Computed values

| Compound | Symmetry | System | Theory | Index of refraction at λ = 589 nm (if hν is below the direct bandgap) | Birefringence Δn at 589 nm for a photon energy below the direct gap |
|---|---|---|---|---|---|
| BeCO$_{3}$ | P3$_{1}$21, #152 | gap: HSE06, wavelength: 589, thickness: 500 | r²SCAN with independent particles and HSE06's gap, at 589 nm | 1.65 | 0.000 |